Simulation summary

PtCu₄ in Immm, no. 71
functional: MACE-MPA-0 (machine-learned potential)
formation energy: -0.08 eV atom⁻¹

PbBi in Fm3̄m, no. 225
functional: GGA-PBEsol
formation energy: 0.10 eV atom⁻¹